Computed values

We ran r2SCAN on HSE06 geometries on the H–O complex (Hᵢ–Oᵢ) in zincblende Si₀.₅Ge₀.₅ (an ordered alloy, charge 0, spin 1/2, about Cs symmetry, nucleus: Ge with 3 Si at 2.38 to 2.39 Å and 1 O at 2.60 Å, with the most spin) (remark: this charge is never the stable one) and found that its Voronoi spin population of the atom is 0.428 electrons. We ran HSE06 hybrid DFT on the C–vacancy complex (CN–VO) in sinoite (Si₂N₂O) (charge +2, spin 1/2, about C1 symmetry, nucleus: Si with 1 O at 1.62 Å, 2 N at 1.71 to 1.75 Å and 1 C at 1.80 Å, 1.8 Å from the atom with the most spin) and found that its Voronoi spin population of the atom is 0.016 electrons, its local s-channel spin population (PAW-sphere projection) is -0.004 electrons, its p-projected spin magnetization within the atom's PAW sphere is -0.006 electrons and its atomic d spin population ρd (PAW sphere) is 0.009 electrons. When interstitial H in diamond cubic Si in Fd-3m (charge 0, spin 1/2, about D3d symmetry, nucleus: Si with 4 Si at 2.34 to 2.36 Å, 3.55 Å from the atom with the most spin, mean of 6 alike) is calculated with r2SCAN on HSE06 geometries (remark: this charge is never the stable one; probably depends on the cell's size), the Voronoi spin population of the atom is 0.013 electrons. When the F–F complex (Fᵢ–Fᵢ) in 4H-SiC (4H polytype, charge -1, spin 1/2, about Cs symmetry, nucleus: F with 1 Si at 1.70 Å, part of the defect, 2.21 Å from the atom with the most spin, mean of 2 alike) is calculated with PBEsol on HSE06 geometries (remark: this charge is never the stable one), the Voronoi spin population of the atom is 0.047 electrons. We ran HSE06 hybrid DFT on the F–vacancy complex (FO–VGe) in rutile GeO₂ in P4₂/mnm, no. 136 (charge -2, spin 1/2, about Cs symmetry, nucleus: F with 2 Ge at 1.90 to 1.91 Å, part of the defect, 3.97 Å from the atom with the most spin) and found that its Voronoi spin population of the atom is 0.000 electrons. We ran DD-PBE0 on HSE06 geometries on the F–F complex (FO–FO) in baddeleyite-type HfO₂ (charge -1, spin 1/2, on the O site with 3 Hf at a mean 2.08 Å and the O site with 3 Hf at a mean 2.08 Å, about C1 symmetry, nucleus: Hf with 6 O at 2.03 to 2.39 Å and 1 F at 2.33 Å, 3.56 Å from the atom with the most spin) and found that its Voronoi spin population of the atom is -0.005 electrons. When the H–O complex (Hᵢ–Oᵢ) in α-quartz SiO₂ in P3₂21, no. 154 (charge 0, spin 1/2, about C1 symmetry, nucleus: Si with 4 O at 1.60 to 1.61 Å, 2.9 Å from the atom with the most spin) is calculated with PBEsol on HSE06 geometries, the Voronoi spin population of the atom is -0.001 electrons. When interstitial Ga in zinc-blende GaP in F-43m (charge 0, spin 1/2, about Cs symmetry, nucleus: P with 4 Ga at 2.33 to 2.36 Å, 5.16 Å from the atom with the most spin) is calculated with r2SCAN on HSE06 geometries (remark: this charge is never the stable one; the state is in doubt), the Voronoi spin population of the atom is 0.014 electrons. When the vacancy–H complex (V_N–Hᵢ) in beta-Si₃N₄ (charge -3, spin 1/2, on the N site with 3 Si at a mean 1.74 Å, about Cs symmetry, nucleus: Si with 1 H at 1.57 Å, 3 N at 1.96 to 2.06 Å and 2 Si at 2.38 Å, with the most spin) is calculated with r2SCAN on HSE06 geometries, the Voronoi spin population of the atom is 0.205 electrons. We ran r2SCAN on HSE06 geometries on a substitutional Al impurity at the Zr site (AlZr) in ordered Hf₀.₅Zr₀.₅O₂ in Pc, no. 7 (polar orthorhombic phase, Hf and Zr in alternate (001) planes, charge +1, spin 1, about C1 symmetry, nucleus: Hf with 7 O at 2.09 to 2.21 Å, 2.17 Å from the atom with the most spin) (remark: a lower, rearranged state exists) and found that its Voronoi spin population of the atom is -0.013 electrons. When Fe on Zr's site in monoclinic ZrO2 in P21/c (charge +1, spin 5/2, about C1 symmetry, nucleus: Fe with 6 O at 1.80 to 2.22 Å, part of the defect and with the most spin) is calculated with PBEsol on HSE06 geometries (remark: not a gapped ground state in this method), the Voronoi spin population of the atom is 3.232 electrons. We ran r2SCAN on HSE06 geometries on a vacancy of As next to a vacancy of Ga in zinc-blende GaAs in F-43m (charge +1, spin 1/2, about Cs symmetry, nucleus: Ga with 4 As at 2.44 to 2.50 Å, 5.91 Å from the atom with the most spin, mean of 2 alike) (remark: sensitive to the k-mesh) and found that its Voronoi spin population of the atom is 0.022 electrons.